DFT results

W(NtBu)2(NMe2)2 adsorbed on bare α-quartz SiO2(0001), closed by siloxane bridges, molecular adsorption, coverage 0.70 nm⁻²
functional: r2SCAN+rVV10
nearest nonbonded approach of adsorbate H to surface Si: 3.00 angstrom